First-principles data

HSE06 + Boltzmann transport with a constant relaxation time gives ReCoB [Pnma] (r2SCAN structure, axes b < a < c) (remark: the same calculation in r2SCAN missed its lab check on Hall coefficients for a constant mean free path; a component's sign depends on the scattering that is assumed; so anisotropic that a polycrystal's value can lie far from the mean) an ordinary weak-field Hall coefficient at 295 K (negative if electron-like) (field along a) of -0.334 ×10⁻¹⁰ m³/C, an ordinary weak-field Hall coefficient at 295 K (negative if electron-like) (field along b) of -1.97 ×10⁻¹⁰ m³/C, an ordinary weak-field Hall coefficient at 295 K (negative if electron-like) (field along c) of 4.71 ×10⁻¹⁰ m³/C and an ordinary weak-field Hall coefficient at 295 K (negative if electron-like) (averaged over directions) of 0.803 ×10⁻¹⁰ m³/C.

r2SCAN+SOC + Boltzmann transport with a constant mean free path gives LuNi₂Al₃ [P6/mmm] (after r2SCAN structural relaxation) (remark: the same calculation in r2SCAN missed its lab check; the mean Hall coefficient's sign depends on the scattering that is assumed) an ordinary weak-field Hall coefficient at 295 K (negative if electron-like) (field along a) of 0.836 ×10⁻¹⁰ m³/C, an ordinary weak-field Hall coefficient at 295 K (negative if electron-like) (field along c) of -9.11 ×10⁻¹⁰ m³/C and an ordinary weak-field Hall coefficient at 295 K (negative if electron-like) (averaged over directions) of -2.48 ×10⁻¹⁰ m³/C.

PBEsol + Boltzmann transport with a constant mean free path gives LaCuGe2 [Cmcm] (r2SCAN structure, axes c < a < b) (remark: the same calculation in r2SCAN missed its lab check; the mean Hall coefficient's sign depends on the scattering that is assumed; so anisotropic that a polycrystal's value can lie far from the mean) an ordinary weak-field Hall coefficient at 295 K (negative if electron-like) (field along a) of 6.27 ×10⁻¹⁰ m³/C, an ordinary weak-field Hall coefficient at 295 K (negative if electron-like) (field along b) of -2.06 ×10⁻¹⁰ m³/C, an ordinary weak-field Hall coefficient at 295 K (negative if electron-like) (field along c) of -1.60 ×10⁻¹⁰ m³/C and an ordinary weak-field Hall coefficient at 295 K (negative if electron-like) (averaged over directions) of 0.868 ×10⁻¹⁰ m³/C.

r2SCAN+SOC + Boltzmann transport with a constant mean free path gives BaAu₂ [P6/mmm] (after r2SCAN structural relaxation) (remark: the same calculation in r2SCAN missed its lab check) an ordinary weak-field Hall coefficient at 295 K (negative if electron-like) (field along a) of -10.1 ×10⁻¹⁰ m³/C, an ordinary weak-field Hall coefficient at 295 K (negative if electron-like) (field along c) of -5.31 ×10⁻¹⁰ m³/C and an ordinary weak-field Hall coefficient at 295 K (negative if electron-like) (averaged over directions) of -8.52 ×10⁻¹⁰ m³/C.

r2SCAN + Boltzmann transport with a constant mean free path predicts that hexagonal ZrPt₃ (after r2SCAN structural relaxation) (remark: this method missed its lab check; a component's sign depends on the scattering that is assumed; the bands' parts of the mean Hall coefficient nearly cancel, so unequal scattering could change even its sign; so anisotropic that a polycrystal's value can lie far from the mean) has an ordinary weak-field Hall coefficient at 295 K (negative if electron-like) (field along a) of -9.97 ×10⁻¹⁰ m³/C, an ordinary weak-field Hall coefficient at 295 K (negative if electron-like) (field along c) of 33.5 ×10⁻¹⁰ m³/C and an ordinary weak-field Hall coefficient at 295 K (negative if electron-like) (averaged over directions) of 4.52 ×10⁻¹⁰ m³/C.

r2SCAN+SOC + Boltzmann transport with a constant relaxation time predicts that Y₅Ir₂ [C2/c] (relaxed using the r2SCAN functional, b the shortest axis and a the longest) (remark: the same calculation in r2SCAN missed its lab check on Hall coefficients for a constant mean free path; a component's sign depends on the scattering that is assumed) has an ordinary weak-field Hall coefficient at 295 K (negative if electron-like) (averaged over directions) of -3.79 ×10⁻¹⁰ m³/C.

r2SCAN + Boltzmann transport with electron-phonon scattering gives CsCl-type LiPd (remark: this method missed its lab check on Hall coefficients for a constant mean free path) an ordinary weak-field Hall coefficient at 295 K (negative if electron-like) of -1.07 ×10⁻¹⁰ m³/C and a phonon-limited Hall mobility at 295 K of 40 cm²/(V s).

HSE06 + Boltzmann transport with a constant mean free path gives IrGe₄ [P3₁21] (after r2SCAN structural relaxation) (remark: the same calculation in r2SCAN missed its lab check; so anisotropic that a polycrystal's value can lie far from the mean) an ordinary weak-field Hall coefficient at 295 K (negative if electron-like) (field along a) of 6.89 ×10⁻¹⁰ m³/C, an ordinary weak-field Hall coefficient at 295 K (negative if electron-like) (field along c) of 46.1 ×10⁻¹⁰ m³/C and an ordinary weak-field Hall coefficient at 295 K (negative if electron-like) (averaged over directions) of 19.9 ×10⁻¹⁰ m³/C.

HSE06 + Boltzmann transport with a constant mean free path predicts that Zr₅CuSn₃ [P6₃/mcm] (after r2SCAN structural relaxation) (remark: the same calculation in r2SCAN missed its lab check; a component's sign depends on the scattering that is assumed; may not be converged; so anisotropic that a polycrystal's value can lie far from the mean) has an ordinary weak-field Hall coefficient at 295 K (negative if electron-like) (field along a) of -0.560 ×10⁻¹⁰ m³/C, an ordinary weak-field Hall coefficient at 295 K (negative if electron-like) (field along c) of 11.0 ×10⁻¹⁰ m³/C and an ordinary weak-field Hall coefficient at 295 K (negative if electron-like) (averaged over directions) of 3.31 ×10⁻¹⁰ m³/C.

HSE06 + Boltzmann transport with a constant mean free path gives Pd₅As [C2/m] (structure optimized with r2SCAN, axes chosen so that c > b > a) (remark: the same calculation in r2SCAN missed its lab check) an ordinary weak-field Hall coefficient at 295 K (negative if electron-like) (averaged over directions) of -0.669 ×10⁻¹⁰ m³/C.

HSE06 + Boltzmann transport with a constant relaxation time gives CrB-type SrSi [Cmcm] (r2SCAN structure, axes c < a < b) (remark: the same calculation in r2SCAN missed its lab check on Hall coefficients for a constant mean free path; the mean Hall coefficient's sign depends on the scattering that is assumed; so anisotropic that a polycrystal's value can lie far from the mean) an ordinary weak-field Hall coefficient at 295 K (negative if electron-like) (field along a) of -14.0 ×10⁻¹⁰ m³/C, an ordinary weak-field Hall coefficient at 295 K (negative if electron-like) (field along b) of 38.5 ×10⁻¹⁰ m³/C, an ordinary weak-field Hall coefficient at 295 K (negative if electron-like) (field along c) of 10.2 ×10⁻¹⁰ m³/C and an ordinary weak-field Hall coefficient at 295 K (negative if electron-like) (averaged over directions) of 11.6 ×10⁻¹⁰ m³/C.

r2SCAN+SOC + Boltzmann transport with a constant mean free path predicts that Pt₃Ga [P4/mbm] (after r2SCAN structural relaxation) (remark: the same calculation in r2SCAN missed its lab check; the mean Hall coefficient's sign depends on the scattering that is assumed) has an ordinary weak-field Hall coefficient at 295 K (negative if electron-like) (field along a) of -1.25 ×10⁻¹⁰ m³/C, an ordinary weak-field Hall coefficient at 295 K (negative if electron-like) (field along c) of 1.91 ×10⁻¹⁰ m³/C and an ordinary weak-field Hall coefficient at 295 K (negative if electron-like) (averaged over directions) of -0.195 ×10⁻¹⁰ m³/C.

r2SCAN+SOC + Boltzmann transport with a constant relaxation time gives B33 ZrNi (after r2SCAN structural relaxation, unit cell with a < c < b) (remark: the same calculation in r2SCAN missed its lab check on Hall coefficients for a constant mean free path; the lattice has imaginary phonons at 295 K in one or more functionals; a component's sign depends on the scattering that is assumed) an ordinary weak-field Hall coefficient at 295 K (negative if electron-like) (field along a) of -2.72 ×10⁻¹⁰ m³/C, an ordinary weak-field Hall coefficient at 295 K (negative if electron-like) (field along b) of 0.283 ×10⁻¹⁰ m³/C, an ordinary weak-field Hall coefficient at 295 K (negative if electron-like) (field along c) of -2.41 ×10⁻¹⁰ m³/C and an ordinary weak-field Hall coefficient at 295 K (negative if electron-like) (averaged over directions) of -1.61 ×10⁻¹⁰ m³/C.

r2SCAN+SOC + Boltzmann transport with a constant relaxation time gives Ca₅Hg₃ [I4/mcm] (after r2SCAN structural relaxation) (remark: the same calculation in r2SCAN missed its lab check on Hall coefficients for a constant mean free path) an ordinary weak-field Hall coefficient at 295 K (negative if electron-like) (field along a) of -4.91 ×10⁻¹⁰ m³/C, an ordinary weak-field Hall coefficient at 295 K (negative if electron-like) (field along c) of -8.39 ×10⁻¹⁰ m³/C and an ordinary weak-field Hall coefficient at 295 K (negative if electron-like) (averaged over directions) of -6.07 ×10⁻¹⁰ m³/C.

PBEsol + Boltzmann transport with a constant relaxation time gives ZrRuSi [P-62m] (after r2SCAN structural relaxation) (remark: the same calculation in r2SCAN missed its lab check on Hall coefficients for a constant mean free path; so anisotropic that a polycrystal's value can lie far from the mean) an ordinary weak-field Hall coefficient at 295 K (negative if electron-like) (field along a) of -0.949 ×10⁻¹⁰ m³/C, an ordinary weak-field Hall coefficient at 295 K (negative if electron-like) (field along c) of -5.66 ×10⁻¹⁰ m³/C and an ordinary weak-field Hall coefficient at 295 K (negative if electron-like) (averaged over directions) of -2.52 ×10⁻¹⁰ m³/C.

r2SCAN + Boltzmann transport with a constant mean free path gives Mg₂Rh₅GeB₂ [P4/mbm] (after r2SCAN structural relaxation) (remark: this method missed its lab check) an ordinary weak-field Hall coefficient at 295 K (negative if electron-like) (field along a) of 11.9 ×10⁻¹⁰ m³/C, an ordinary weak-field Hall coefficient at 295 K (negative if electron-like) (field along c) of 9.08 ×10⁻¹⁰ m³/C and an ordinary weak-field Hall coefficient at 295 K (negative if electron-like) (averaged over directions) of 11.0 ×10⁻¹⁰ m³/C.